Relaxed structures from a DFT study of the etch step (*Ge)GeF3 + HF(g) + H2O(g) → *GeH + GeF4(g) + H2O(g) (HF breaking the last Ge-Ge back bond, with H2O as the proton's relay; once the site has reacted with 2 HF) on Ge(111), with one H on each top Ge atom

They can include metastable forms, forms that only their symmetry keeps from distorting, and reference structures, such as a clean host or a free molecule. Many lattices were held, and may come from another functional. Learned potentials proposed many of the starting structures, and made any amorphous part.

A slab (4 F, 54 Ge, 22 H and 1 O atoms), relaxed in r2SCAN+rVV10 with the first 27 atoms held:
81
Lattice="11.9997 0 0 -5.9999 10.3921 0 0 0 27.5" pbc="T T F"
H 0 0 6
H 4 0 6
H 8 0 6
H -2 3.464 6
H 2 3.464 6
H 6 3.464 6
H -4 6.928 6
H 0 6.928 6
H 4 6.928 6
Ge 0 0 7.541
Ge 4 0 7.541
Ge 8 0 7.541
Ge -2 3.464 7.541
Ge 2 3.464 7.541
Ge 6 3.464 7.541
Ge -4 6.928 7.541
Ge 0 6.928 7.541
Ge 4 6.928 7.541
Ge 0 2.309 8.358
Ge 4 2.309 8.358
Ge 8 2.309 8.358
Ge -2 5.773 8.358
Ge 2 5.773 8.358
Ge 6 5.773 8.358
Ge -4 9.237 8.358
Ge 0 9.237 8.358
Ge 4 9.237 8.358
Ge 0.007 2.314 10.798
Ge 3.992 2.255 10.759
Ge 8.014 2.323 10.782
Ge -1.989 5.787 10.796
Ge 2.009 5.774 10.792
Ge 5.996 5.756 10.808
Ge -4.044 9.206 10.845
Ge -0.012 9.246 10.777
Ge 3.991 9.24 10.817
Ge 4.001 4.548 11.527
Ge 1.996 1.139 11.629
Ge 6.019 1.167 11.573
Ge 10.006 1.164 11.612
Ge 0.011 4.627 11.614
Ge 8.018 4.627 11.611
Ge -1.998 8.095 11.629
Ge 1.978 8.097 11.594
Ge 5.933 8.036 11.752
Ge 4.075 4.551 13.93
Ge 6.043 1.221 13.993
Ge 10.035 1.183 14.048
Ge 8.06 4.663 14.048
Ge 1.933 8.221 14.021
Ge 2.067 1.213 14.072
Ge 0.035 4.662 14.059
Ge -1.914 8.131 14.07
H 4.145 6.065 14.155
Ge 6.175 8.165 14.277
H 3.263 7.566 14.441
Ge 4.086 0.059 14.833
Ge 8.004 0.098 14.844
Ge -1.953 3.487 14.84
Ge 2.062 3.539 14.813
Ge 6.062 3.502 14.811
Ge 0.06 0.135 14.912
Ge -3.828 6.932 14.931
Ge 0.059 6.96 14.872
Ge 4.765 7.462 16.216
H 4.212 0.116 16.37
H 7.922 0.121 16.382
H -0.021 0.272 16.443
H -1.958 3.475 16.388
H 2.1 3.546 16.371
H 5.999 3.486 16.357
H 0.052 6.962 16.416
F 3.607 6.189 16.53
H -3.737 6.809 16.459
F 3.887 8.834 16.843
F -3.923 9.272 17.052
H 2.108 1.946 17.454
F 5.873 7.101 17.503
H -3.913 10.14 17.461
O 2.111 1.212 18.085
H 2.841 1.39 18.687

A slab (4 F, 54 Ge, 22 H and 1 O atoms), relaxed in r2SCAN+rVV10 with the first 27 atoms held:
81
Lattice="11.9997 0 0 -5.9999 10.3921 0 0 0 27.5" pbc="T T F"
H 0 0 6
H 4 0 6
H 8 0 6
H -2 3.464 6
H 2 3.464 6
H 6 3.464 6
H -4 6.928 6
H 0 6.928 6
H 4 6.928 6
Ge 0 0 7.541
Ge 4 0 7.541
Ge 8 0 7.541
Ge -2 3.464 7.541
Ge 2 3.464 7.541
Ge 6 3.464 7.541
Ge -4 6.928 7.541
Ge 0 6.928 7.541
Ge 4 6.928 7.541
Ge 0 2.309 8.358
Ge 4 2.309 8.358
Ge 8 2.309 8.358
Ge -2 5.773 8.358
Ge 2 5.773 8.358
Ge 6 5.773 8.358
Ge -4 9.237 8.358
Ge 0 9.237 8.358
Ge 4 9.237 8.358
Ge 0 2.315 10.794
Ge 4.001 2.279 10.762
Ge 8.009 2.314 10.795
Ge -1.993 5.769 10.795
Ge 2.012 5.777 10.795
Ge 5.998 5.757 10.817
Ge -4.045 9.207 10.833
Ge -0.016 9.247 10.765
Ge 3.99 9.242 10.817
Ge 2.003 1.148 11.583
Ge 6.008 1.155 11.585
Ge 10.008 1.162 11.635
Ge 0.016 4.624 11.614
Ge 4.004 4.567 11.575
Ge 8.013 4.619 11.637
Ge -1.998 8.085 11.585
Ge 1.968 8.103 11.579
Ge 5.939 8.043 11.745
Ge 2.078 1.226 14.007
Ge 6.062 1.186 14.011
Ge 4.083 4.514 13.993
Ge -1.897 8.107 14.01
Ge 1.955 8.196 13.999
Ge 10.027 1.188 14.084
Ge 0.056 4.646 14.057
Ge 8.047 4.62 14.086
H 4.16 6.014 14.311
H 3.287 7.511 14.335
Ge 6.12 8.146 14.275
Ge 4.061 0.029 14.786
Ge 0.094 0.126 14.836
Ge 2.062 3.51 14.847
Ge -3.839 6.939 14.842
Ge 0.072 6.95 14.846
Ge 8.02 0.052 14.867
Ge 6.061 3.448 14.867
Ge -1.935 3.495 14.86
Ge 4.766 7.358 16.224
H 4.028 0.01 16.343
H 7.903 0.079 16.401
H 0.157 0.296 16.39
H 6.026 3.325 16.4
H -1.933 3.492 16.409
H 2.069 3.461 16.392
H -3.664 6.911 16.396
H 0.04 6.974 16.391
F 5.779 5.88 16.478
F 4.003 8.976 16.496
F 3.311 6.519 16.673
H -3.845 8.439 17.364
H -4.648 9.78 17.351
O -4.455 8.989 17.891
F 5.528 7.784 18.005
H 6.46 8.342 17.981

A slab (4 F, 54 Ge, 22 H and 1 O atoms), relaxed in r2SCAN+rVV10 with the first 27 atoms held:
81
Lattice="11.9997 0 0 -5.9999 10.3921 0 0 0 27.5" pbc="T T F"
H 0 0 6
H 4 0 6
H 8 0 6
H -2 3.464 6
H 2 3.464 6
H 6 3.464 6
H -4 6.928 6
H 0 6.928 6
H 4 6.928 6
Ge 0 0 7.541
Ge 4 0 7.541
Ge 8 0 7.541
Ge -2 3.464 7.541
Ge 2 3.464 7.541
Ge 6 3.464 7.541
Ge -4 6.928 7.541
Ge 0 6.928 7.541
Ge 4 6.928 7.541
Ge 0 2.309 8.358
Ge 4 2.309 8.358
Ge 8 2.309 8.358
Ge -2 5.773 8.358
Ge 2 5.773 8.358
Ge 6 5.773 8.358
Ge -4 9.237 8.358
Ge 0 9.237 8.358
Ge 4 9.237 8.358
Ge 0.003 2.314 10.794
Ge 4.004 2.278 10.763
Ge 8.01 2.312 10.793
Ge -1.99 5.771 10.795
Ge 2.011 5.776 10.794
Ge 5.997 5.755 10.815
Ge -4.043 9.206 10.834
Ge -0.014 9.249 10.765
Ge 3.989 9.241 10.816
Ge 2.005 1.147 11.586
Ge 6.009 1.155 11.591
Ge 10.009 1.161 11.631
Ge 0.016 4.623 11.617
Ge 4.002 4.565 11.573
Ge 8.015 4.618 11.63
Ge -1.995 8.086 11.587
Ge 1.968 8.101 11.58
Ge 5.939 8.04 11.739
Ge 2.077 1.228 14.01
Ge 6.064 1.182 14.018
Ge 4.085 4.514 13.991
Ge -1.898 8.106 14.011
Ge 1.959 8.188 14
Ge 10.023 1.183 14.078
Ge 0.056 4.645 14.062
Ge 8.045 4.612 14.078
H 4.169 6.012 14.312
H 3.289 7.503 14.342
Ge 6.124 8.147 14.267
Ge 4.059 0.028 14.787
Ge 0.091 0.126 14.83
Ge 2.065 3.511 14.85
Ge -3.84 6.931 14.83
Ge 0.07 6.95 14.848
Ge 8.022 0.042 14.868
Ge 6.06 3.446 14.868
Ge -1.937 3.489 14.856
Ge 4.786 7.361 16.225
H 4.024 0.007 16.345
H 7.916 0.07 16.403
H 0.154 0.286 16.382
H 6.028 3.334 16.402
H -1.946 3.48 16.405
H 2.077 3.46 16.394
H -3.672 6.906 16.382
H 0.034 6.98 16.393
F 5.793 5.884 16.494
F 4.014 8.971 16.513
F 3.334 6.519 16.685
H -3.774 8.459 17.349
H -4.563 9.808 17.345
O -4.382 9.01 17.876
F 5.591 7.814 17.997
H 6.516 8.364 17.964

A slab (4 F, 54 Ge, 22 H and 1 O atoms), relaxed in r2SCAN+rVV10 with the first 27 atoms held:
81
Lattice="11.9997 0 0 -5.9999 10.3921 0 0 0 27.5" pbc="T T F"
H 0 0 6
H 4 0 6
H 8 0 6
H -2 3.464 6
H 2 3.464 6
H 6 3.464 6
H -4 6.928 6
H 0 6.928 6
H 4 6.928 6
Ge 0 0 7.541
Ge 4 0 7.541
Ge 8 0 7.541
Ge -2 3.464 7.541
Ge 2 3.464 7.541
Ge 6 3.464 7.541
Ge -4 6.928 7.541
Ge 0 6.928 7.541
Ge 4 6.928 7.541
Ge 0 2.309 8.358
Ge 4 2.309 8.358
Ge 8 2.309 8.358
Ge -2 5.773 8.358
Ge 2 5.773 8.358
Ge 6 5.773 8.358
Ge -4 9.237 8.358
Ge 0 9.237 8.358
Ge 4 9.237 8.358
Ge 0.016 2.329 10.8
Ge 4.006 2.264 10.762
Ge 8.015 2.307 10.78
Ge -1.991 5.785 10.797
Ge 2.016 5.776 10.792
Ge 6.008 5.76 10.797
Ge -0.027 9.237 10.775
Ge 3.965 9.239 10.814
Ge -4.041 9.232 10.857
Ge 4.019 4.561 11.536
Ge 6.02 1.147 11.577
Ge 2.007 1.175 11.649
Ge 10.021 1.163 11.609
Ge 0.017 4.64 11.621
Ge 8.021 4.609 11.602
Ge -2.02 8.092 11.634
Ge 1.956 8.091 11.605
Ge 5.925 8.055 11.724
Ge 4.24 4.591 13.937
Ge 6.081 1.115 13.991
Ge 10.024 1.172 14.045
Ge 8.087 4.573 14.033
Ge 1.914 8.134 14.033
Ge 2.172 1.414 14.084
Ge 0.056 4.699 14.066
H 4.672 6.115 14.064
Ge -2.04 8.137 14.075
Ge 5.922 7.74 14.258
H 3.135 7.291 14.427
H 6.481 9.365 14.71
Ge 4.061 0.066 14.849
Ge 6.128 3.381 14.829
Ge -1.909 3.472 14.834
Ge 8.054 0.003 14.872
Ge 2.163 3.751 14.867
Ge -3.918 6.834 14.897
Ge -0.048 6.998 14.865
Ge 0.131 0.527 15.037
F 4.18 9.286 16.343
H 4.19 0.122 16.385
H 7.915 0.078 16.401
H 6.077 3.337 16.366
H -1.938 3.464 16.382
H 2.188 3.71 16.41
H -3.849 6.703 16.428
H -0.028 6.987 16.409
F 5.321 5.851 16.488
Ge 4.725 7.558 16.454
H 0.089 0.659 16.561
F 3.13 7.052 16.926
O -4.018 9.354 17.124
H -4.775 8.895 17.529
H -3.263 9.116 17.672
F 5.729 7.965 17.838

A slab (4 F, 54 Ge, 22 H and 1 O atoms), relaxed in r2SCAN+rVV10 with the first 27 atoms held:
81
Lattice="11.9997 0 0 -5.9999 10.3921 0 0 0 27.5" pbc="T T F"
H 0 0 6
H 4 0 6
H 8 0 6
H -2 3.464 6
H 2 3.464 6
H 6 3.464 6
H -4 6.928 6
H 0 6.928 6
H 4 6.928 6
Ge 0 0 7.541
Ge 4 0 7.541
Ge 8 0 7.541
Ge -2 3.464 7.541
Ge 2 3.464 7.541
Ge 6 3.464 7.541
Ge -4 6.928 7.541
Ge 0 6.928 7.541
Ge 4 6.928 7.541
Ge 0 2.309 8.358
Ge 4 2.309 8.358
Ge 8 2.309 8.358
Ge -2 5.773 8.358
Ge 2 5.773 8.358
Ge 6 5.773 8.358
Ge -4 9.237 8.358
Ge 0 9.237 8.358
Ge 4 9.237 8.358
Ge 0.009 2.324 10.798
Ge 4.003 2.283 10.77
Ge 8.012 2.299 10.787
Ge -1.991 5.773 10.794
Ge 2.012 5.783 10.794
Ge 6.01 5.774 10.805
Ge -0.031 9.248 10.763
Ge 3.993 9.221 10.815
Ge -4.06 9.214 10.853
Ge 6.008 1.15 11.591
Ge 10.021 1.147 11.608
Ge 2.003 1.163 11.616
Ge 0.02 4.633 11.622
Ge 4.021 4.585 11.557
Ge 8.016 4.603 11.601
Ge -2.016 8.089 11.592
Ge 1.952 8.109 11.57
Ge 5.932 8.042 11.799
Ge 6.066 1.107 14.019
Ge 2.151 1.383 14.045
Ge 4.213 4.574 13.97
Ge 8.084 4.555 14.035
Ge -2.008 8.107 14.019
Ge 1.934 8.132 13.986
Ge 10.015 1.155 14.05
Ge 0.059 4.68 14.069
H 4.613 6.08 14.244
H 3.214 7.364 14.307
Ge 5.816 7.713 14.364
Ge 4.031 0.026 14.825
Ge 6.118 3.376 14.844
Ge -1.91 3.458 14.839
Ge -3.925 6.847 14.816
Ge -0.014 6.987 14.846
H 6.472 9.323 14.807
Ge 2.147 3.694 14.872
Ge 2.043 10.373 14.866
Ge 0.128 0.489 15.021
H 4.04 0.014 16.375
H 7.94 0.03 16.4
H 6.08 3.342 16.384
H -1.947 3.454 16.387
H 2.158 3.618 16.414
H -3.672 6.737 16.352
H -0.016 7.004 16.391
H 0.117 0.646 16.55
F 3.206 6.602 16.462
F 4.136 9.111 16.609
F 5.731 5.979 16.793
Ge 4.705 7.442 16.82
H 7.267 7.718 17.391
O 6.602 8.424 17.459
H 6.332 8.451 18.391
F 4.529 7.468 18.563

A slab (4 F, 54 Ge, 22 H and 1 O atoms), relaxed in r2SCAN+rVV10 with the first 27 atoms held:
81
Lattice="11.9997 0 0 -5.9999 10.3921 0 0 0 27.5" pbc="T T F"
H 0 0 6
H 4 0 6
H 8 0 6
H -2 3.464 6
H 2 3.464 6
H 6 3.464 6
H -4 6.928 6
H 0 6.928 6
H 4 6.928 6
Ge 0 0 7.541
Ge 4 0 7.541
Ge 8 0 7.541
Ge -2 3.464 7.541
Ge 2 3.464 7.541
Ge 6 3.464 7.541
Ge -4 6.928 7.541
Ge 0 6.928 7.541
Ge 4 6.928 7.541
Ge 0 2.309 8.358
Ge 4 2.309 8.358
Ge 8 2.309 8.358
Ge -2 5.773 8.358
Ge 2 5.773 8.358
Ge 6 5.773 8.358
Ge -4 9.237 8.358
Ge 0 9.237 8.358
Ge 4 9.237 8.358
Ge 0.003 2.323 10.8
Ge 4.008 2.287 10.776
Ge 8.011 2.3 10.794
Ge -2.004 5.781 10.796
Ge 2.006 5.774 10.801
Ge 6.006 5.77 10.781
Ge -4.04 9.229 10.813
Ge 0.003 9.221 10.794
Ge 4.016 9.202 10.803
Ge 6.012 1.138 11.594
Ge 10.016 1.131 11.599
Ge 2.004 1.171 11.617
Ge 0.001 4.634 11.621
Ge 4.018 4.592 11.562
Ge 8.003 4.609 11.605
Ge -2.023 8.096 11.602
Ge 2 8.077 11.649
Ge 5.989 8.042 11.694
Ge 6.043 1.116 14.029
Ge 9.989 1.159 14.048
Ge 4.151 4.609 13.982
Ge 8.02 4.61 14.049
Ge -2.125 8.117 14.04
H -5.315 9.399 14.037
Ge 2.129 1.41 14.056
Ge 0 4.694 14.067
Ge 1.864 8.094 14.099
Ge 5.63 7.932 14.175
H 4.456 6.104 14.331
H 3.016 7.276 14.697
Ge 4.001 0.039 14.831
Ge 6.063 3.396 14.832
Ge -1.968 3.475 14.84
Ge 7.857 6.946 14.754
Ge 0.125 0.307 14.862
Ge 2.087 3.71 14.875
Ge -0.15 6.99 14.872
Ge 2.017 10.374 14.881
H 7.997 6.889 16.331
H 4.013 0.038 16.383
H 7.973 0.061 16.422
H 6.035 3.378 16.378
H -1.989 3.46 16.392
H 2.107 3.642 16.42
H -0.155 6.967 16.418
H -5.805 10.31 16.352
F 4.983 5.901 16.875
F 4.02 8.748 17.086
H 6.818 7.464 17.334
F 2.59 6.633 17.495
Ge 4.21 7.177 17.742
O 6.21 7.819 18.022
H 6.519 7.48 18.872
F 4.281 7.058 19.455

A slab (4 F, 54 Ge, 22 H and 1 O atoms), relaxed in r2SCAN+rVV10 with the first 27 atoms held:
81
Lattice="11.9997 0 0 -5.9999 10.3921 0 0 0 27.5" pbc="T T F"
H 0 0 6
H 4 0 6
H 8 0 6
H -2 3.464 6
H 2 3.464 6
H 6 3.464 6
H -4 6.928 6
H 0 6.928 6
H 4 6.928 6
Ge 0 0 7.541
Ge 4 0 7.541
Ge 8 0 7.541
Ge -2 3.464 7.541
Ge 2 3.464 7.541
Ge 6 3.464 7.541
Ge -4 6.928 7.541
Ge 0 6.928 7.541
Ge 4 6.928 7.541
Ge 0 2.309 8.358
Ge 4 2.309 8.358
Ge 8 2.309 8.358
Ge -2 5.773 8.358
Ge 2 5.773 8.358
Ge 6 5.773 8.358
Ge -4 9.237 8.358
Ge 0 9.237 8.358
Ge 4 9.237 8.358
Ge 0.007 2.316 10.791
Ge 4.001 2.293 10.775
Ge 8.01 2.314 10.788
Ge 6.001 5.745 10.811
Ge -1.987 5.783 10.801
Ge 2.006 5.781 10.791
Ge -4.031 9.208 10.84
Ge 3.974 9.244 10.802
Ge -0.044 9.253 10.765
Ge 1.946 8.111 11.545
Ge 2.004 1.148 11.596
Ge 6.013 1.158 11.588
Ge 10.011 1.163 11.611
Ge 0.016 4.622 11.616
Ge 3.999 4.589 11.599
Ge 8.023 4.618 11.622
Ge 5.928 8.041 11.695
Ge -1.999 8.083 11.658
Ge 2.096 1.206 14.023
Ge 6.067 1.157 14.013
Ge 10.041 1.185 14.049
Ge 4.081 4.493 14.029
Ge 1.98 8.167 13.953
Ge 0.06 4.641 14.058
Ge 8.047 4.627 14.063
Ge -1.865 8.106 14.111
H 3.34 7.502 14.205
Ge 6.216 8.203 14.183
H 4.124 5.975 14.46
Ge 8.048 0.021 14.827
Ge -1.941 3.491 14.847
Ge 4.075 0.039 14.85
Ge 0.093 0.149 14.863
Ge 6.085 3.42 14.856
Ge 2.05 3.483 14.858
Ge -3.824 6.922 14.886
Ge 0.124 6.93 14.882
Ge 4.994 7.346 16.168
H 4.076 0.132 16.387
H 0.091 0.222 16.404
H 6.079 3.318 16.392
H 2.053 3.444 16.403
H -1.949 3.473 16.395
H -3.88 6.862 16.427
H 0.186 6.923 16.417
H 2.017 10.383 16.371
F 3.34 7.489 16.686
F 5.403 5.76 16.765
F -1.805 8.106 17.46
F 5.734 8.274 17.492
H -2.606 8.554 17.76
H -4.728 8.907 17.955
O -3.88 9.321 18.206
H -3.922 9.434 19.16

A slab (4 F, 54 Ge, 22 H and 1 O atoms), relaxed in r2SCAN+rVV10 with the first 27 atoms held:
81
Lattice="11.9997 0 0 -5.9999 10.3921 0 0 0 27.5" pbc="T T F"
H 0 0 6
H 4 0 6
H 8 0 6
H -2 3.464 6
H 2 3.464 6
H 6 3.464 6
H -4 6.928 6
H 0 6.928 6
H 4 6.928 6
Ge 0 0 7.541
Ge 4 0 7.541
Ge 8 0 7.541
Ge -2 3.464 7.541
Ge 2 3.464 7.541
Ge 6 3.464 7.541
Ge -4 6.928 7.541
Ge 0 6.928 7.541
Ge 4 6.928 7.541
Ge 0 2.309 8.358
Ge 4 2.309 8.358
Ge 8 2.309 8.358
Ge -2 5.773 8.358
Ge 2 5.773 8.358
Ge 6 5.773 8.358
Ge -4 9.237 8.358
Ge 0 9.237 8.358
Ge 4 9.237 8.358
Ge 0.013 2.313 10.799
Ge 3.995 2.258 10.765
Ge 8.011 2.317 10.783
Ge -1.988 5.783 10.797
Ge 2.008 5.77 10.792
Ge 5.998 5.755 10.807
Ge -4.036 9.211 10.842
Ge -0.02 9.246 10.776
Ge 3.995 9.244 10.812
Ge 4.002 4.554 11.537
Ge 2 1.14 11.637
Ge 6.019 1.161 11.587
Ge 10.009 1.166 11.609
Ge 0.012 4.624 11.621
Ge 8.017 4.622 11.606
Ge -1.999 8.089 11.636
Ge 1.978 8.098 11.569
Ge 5.94 8.039 11.737
Ge 4.057 4.505 13.945
Ge 6.029 1.209 14.012
Ge 10.038 1.182 14.044
Ge 8.05 4.65 14.041
Ge 1.916 8.231 13.987
Ge 2.068 1.199 14.079
Ge 0.05 4.647 14.066
Ge -1.912 8.129 14.078
H 4.138 6.016 14.222
Ge 6.177 8.171 14.254
H 3.281 7.629 14.392
Ge 8.008 0.097 14.835
Ge -1.955 3.489 14.836
Ge 6.062 3.487 14.823
Ge 4.074 0.05 14.867
Ge 0.057 0.131 14.918
Ge 2.053 3.507 14.858
Ge -3.834 6.92 14.921
Ge 0.067 6.949 14.869
Ge 4.656 7.319 16.068
H 4.185 0.107 16.4
H 7.973 0.061 16.378
H -0.011 0.288 16.446
H -1.969 3.473 16.385
H 2.094 3.507 16.401
H 6.009 3.469 16.367
H -3.733 6.781 16.447
H 0.08 6.972 16.412
F 3.247 6.361 16.459
F -3.886 9.317 16.98
F 4.246 8.718 17.062
F 5.736 6.47 17.194
H -4.47 9.043 17.722
H 6.373 7.652 18.485
H 5.746 9.025 18.628
O 6.582 8.559 18.768

A slab (4 F, 54 Ge, 22 H and 1 O atoms), relaxed in r2SCAN+rVV10 with the first 27 atoms held:
81
Lattice="11.9997 0 0 -5.9999 10.3921 0 0 0 27.5" pbc="T T F"
H 0 0 6
H 4 0 6
H 8 0 6
H -2 3.464 6
H 2 3.464 6
H 6 3.464 6
H -4 6.928 6
H 0 6.928 6
H 4 6.928 6
Ge 0 0 7.541
Ge 4 0 7.541
Ge 8 0 7.541
Ge -2 3.464 7.541
Ge 2 3.464 7.541
Ge 6 3.464 7.541
Ge -4 6.928 7.541
Ge 0 6.928 7.541
Ge 4 6.928 7.541
Ge 0 2.309 8.358
Ge 4 2.309 8.358
Ge 8 2.309 8.358
Ge -2 5.773 8.358
Ge 2 5.773 8.358
Ge 6 5.773 8.358
Ge -4 9.237 8.358
Ge 0 9.237 8.358
Ge 4 9.237 8.358
Ge 0.011 2.318 10.792
Ge 4.013 2.295 10.777
Ge 8.012 2.321 10.799
Ge 6.013 5.739 10.809
Ge -1.992 5.767 10.799
Ge 2.016 5.778 10.792
Ge -4.027 9.225 10.829
Ge 3.966 9.244 10.798
Ge -0.02 9.251 10.769
Ge 2.013 1.16 11.606
Ge 6.018 1.155 11.607
Ge 10.016 1.161 11.608
Ge 0.022 4.627 11.612
Ge 4.009 4.587 11.602
Ge -2 8.081 11.603
Ge 1.955 8.097 11.581
Ge 8.025 4.62 11.67
Ge 5.931 8.044 11.656
Ge 2.11 1.249 14.041
Ge 6.078 1.153 14.044
Ge 10.04 1.186 14.045
Ge 4.105 4.542 14.027
Ge -1.911 8.105 14.038
Ge 1.967 8.145 13.999
Ge 0.055 4.643 14.053
Ge 8.06 4.609 14.134
Ge 6.301 8.265 14.105
H 3.246 7.388 14.336
H 4.195 6.004 14.463
Ge 4.069 0.021 14.836
Ge 8.062 0.01 14.848
Ge 0.106 0.164 14.845
Ge 6.069 3.423 14.875
Ge -1.913 3.473 14.879
Ge 2.075 3.537 14.861
Ge -3.85 6.926 14.895
Ge 0.059 6.945 14.853
F 5.075 7.687 15.502
H 4.054 0.013 16.386
H 8.046 0.008 16.393
H 0.115 0.097 16.394
H -1.84 3.407 16.415
H 6.007 3.352 16.412
H 2.069 3.489 16.406
H -3.884 7.047 16.432
H 0.03 6.966 16.395
F 2.798 7.608 16.951
F 4.601 5.743 17.31
F 8.332 4.651 17.49
Ge 4.499 7.555 17.45
H 7.554 4.541 18.057
H 5.581 4.859 18.352
O 6.27 4.398 18.876
H 6.322 4.863 19.716
